Computed values

ωB97M-V/SMD//B3LYP-D4 run on the second transition state in the aqueous cleavage of the Si-H bond of Si(OSiH3)3-H (a cluster model of silicon's native oxide) by water (helped by NH3), 3 further explicit waters, etchant at 1 mol/L, associative path; at this point: Si-H breaks and H transfer finished: Si-H Wiberg bond order (bond to the leaving group) = 0.24, intrinsic atomic orbital charge on the central Si = 1.81 e, intrinsic atomic orbital charge on the leaving H = -0.29 e
ωB97M-V/SMD//B3LYP-D4 run on the first intermediate in the aqueous cleavage of the Si-H bond of Si-H on the dimer of a nine-atom cage cut from Si(100) and capped with H (a cluster model of silicon) by F⁻, 3 further explicit waters, etchant at 1 mol/L, associative path; at this point: adduct finished: Si-H Wiberg bond order (bond to the leaving group) = 0.89, intrinsic atomic orbital charge on the central Si = 0.42 e, intrinsic atomic orbital charge on the leaving H = -0.15 e, Si-O Wiberg bond order (new bond) = 0.38
ωB97M-V/SMD//B3LYP-D4 run on first transition state in the aqueous cleavage of the Si-H bond of SiH(SiH3)2-H (a cluster model of silicon) by HF2⁻, 1 further explicit water, etchant at 1 mol/L, associative path; at this point: Si-F forms finished: Si-H Wiberg bond order (bond to the leaving group) = 0.83, intrinsic atomic orbital charge on the central Si = 0.32 e, intrinsic atomic orbital charge on the leaving H = -0.24 e, Si-F Wiberg bond order (forming bond) = 0.16
ωB97M-V/SMD//B3LYP-D4 run on first transition state in the aqueous cleavage of the Si-H bond of Si(OSiH3)2(SiH3)-H (a cluster model of silicon's native oxide) by HF, 3 further explicit waters, etchant at 1 mol/L, associative path; at this point: Si-F forms and 2 H transfers finished: Si-H Wiberg bond order (bond to the leaving group) = 0.87, intrinsic atomic orbital charge on the central Si = 1.22 e, intrinsic atomic orbital charge on the leaving H = -0.20 e, Si-F Wiberg bond order (forming bond) = 0.30
ωB97M-V/SMD//B3LYP-D4 run on intermediate in the aqueous cleavage of the Si-H bond of Si(OSiH3)3-H (a cluster model of silicon's native oxide) by HF with acetic acid, 3 further explicit waters, etchant at 1 mol/L, its parts already together, associative path; at this point: adduct finished: Si-H Wiberg bond order (bond to the leaving group) = 0.82, intrinsic atomic orbital charge on the central Si = 1.63 e, intrinsic atomic orbital charge on the leaving H = -0.23 e, Si-F Wiberg bond order (new bond) = 0.40
ωB97M-V/SMD//B3LYP-D4 run on Si(OH)₃-H (solvent: water), unreacted, with the bond to be attacked shown as a dash finished: Si-H Wiberg bond order (bond to the leaving group) = 0.85, intrinsic atomic orbital charge on the central Si = 1.71 e, intrinsic atomic orbital charge on the leaving H = -0.22 e, HOMO energy = -11.606 eV, LUMO energy (may be a diffuse state) = 0.813 eV
ωB97M-V/SMD//B3LYP-D4 run on second transition state in the aqueous cleavage of the Si-H bond of SiH(SiH3)2-H (a cluster model of silicon) by water (helped by HF), 3 further explicit waters, etchant at 1 mol/L, associative path; at this point: Si-H breaks and H transfer finished: Si-H Wiberg bond order (bond to the leaving group) = 0.41, intrinsic atomic orbital charge on the central Si = 0.52 e, intrinsic atomic orbital charge on the leaving H = -0.31 e
ωB97M-V/SMD//B3LYP-D4 run on intermediate in the aqueous oxidation of the Si-H bond of Si(OH)-H on an edge of a ten-atom cage cut from silicon and capped with H, as on a (100) face (a cluster model of silicon) by HO2⁻, 3 further explicit waters, etchant at 1 mol/L, multistep oxidation; at this point: adduct finished: Si-H Wiberg bond order (bond to the leaving group) = 0.75, intrinsic atomic orbital charge on the central Si = 0.86 e, intrinsic atomic orbital charge on the leaving H = -0.28 e
ωB97M-V/SMD//B3LYP-D4 run on the first transition state in the aqueous cleavage of the Si-H bond of Si(SiH3)2F-H (a cluster model of silicon) by OH⁻, 3 further explicit waters, etchant at 1 mol/L, associative path; at this point: Si-O forms and 2 H transfers finished: Si-H Wiberg bond order (bond to the leaving group) = 0.92, intrinsic atomic orbital charge on the central Si = 0.72 e, intrinsic atomic orbital charge on the leaving H = -0.15 e, Si-O Wiberg bond order (forming bond) = 0.14
ωB97M-V/SMD//B3LYP-D4 run on second transition state in the aqueous cleavage of the Si-H bond of SiH2(SiH3)-H (a cluster model of silicon) by F⁻, 3 further explicit waters, etchant at 1 mol/L, associative path; at this point: Si-H breaks and H transfer finished: Si-H Wiberg bond order (bond to the leaving group) = 0.19, intrinsic atomic orbital charge on the central Si = 0.82 e, intrinsic atomic orbital charge on the leaving H = -0.23 e
ωB97M-V/SMD//B3LYP-D4 run on first transition state in the aqueous cleavage of the Si-H bond of Si(OSiH3)3-H (a cluster model of silicon's native oxide) by HF with HCl, 3 further explicit waters, etchant at 1 mol/L, its parts already together, associative path; at this point: Si-F forms and 3 H transfers finished: Si-H Wiberg bond order (bond to the leaving group) = 0.84, intrinsic atomic orbital charge on the central Si = 1.65 e, intrinsic atomic orbital charge on the leaving H = -0.20 e, Si-F Wiberg bond order (forming bond) = 0.20
ωB97M-V/SMD//B3LYP-D4 run on the transition state in the aqueous oxidation of the Si-H bond of SiH(SiH3)2-H (a cluster model of silicon) by H2O2 with HCl, 3 further explicit waters, etchant at 1 mol/L, its parts already together, one-step oxidation; at this point: Si-O forms, H-O forms, Si-H breaks, O-O breaks and H transfer (remark: probably too high, as this functional overestimates saddles with a long O-O bond) finished: Si-H Wiberg bond order (bond to the leaving group) = 0.66, intrinsic atomic orbital charge on the central Si = 0.25 e, intrinsic atomic orbital charge on the leaving H = -0.02 e, Si-O Wiberg bond order (forming bond) = 0.11
ωB97M-V/SMD//B3LYP-D4 run on the third transition state in the aqueous cleavage of the Si-H bond of Si(OSiH3)3-H (a cluster model of silicon's native oxide) by HF2⁻, 3 further explicit waters, etchant at 1 mol/L, associative path; at this point: Si-H breaks and H transfer finished: Si-H Wiberg bond order (bond to the leaving group) = 0.32, intrinsic atomic orbital charge on the central Si = 1.84 e, intrinsic atomic orbital charge on the leaving H = -0.24 e
ωB97M-V/SMD//B3LYP-D4 run on second transition state in the aqueous oxidation of the Si-H bond of Si(OSiH3)3-H (a cluster model of silicon's native oxide) by peracetic acid with HF, 3 further explicit waters, etchant at 1 mol/L, its parts already together, multistep oxidation; at this point: H-O forms, Si-H breaks, O-O breaks and 2 H transfers finished: Si-H Wiberg bond order (bond to the leaving group) = 0.56, intrinsic atomic orbital charge on the central Si = 1.68 e, intrinsic atomic orbital charge on the leaving H = -0.18 e
ωB97M-V/SMD//B3LYP-D4 run on first transition state in the aqueous cleavage of the Si-H bond of Si(GeH3)3-H (a cluster model of SiGe) by F⁻, 3 further explicit waters, etchant at 1 mol/L, associative path; at this point: Si-F forms finished: Si-H Wiberg bond order (bond to the leaving group) = 0.94, intrinsic atomic orbital charge on the central Si = 0.31 e, intrinsic atomic orbital charge on the leaving H = -0.12 e, Si-F Wiberg bond order (forming bond) = 0.14